With r2SCAN, we obtain for a Ga atom (bonded to 4 O at 1.82 to 1.86 Å) in glassy InGaZnO4 (non-defective cell, melt-quench realization 5) (remark: such values missed their lab check; a learned potential made the glass) a quadrupole coupling C_Q of ⁷¹Ga of 10.6 MHz and a field-gradient asymmetry η of 0.50.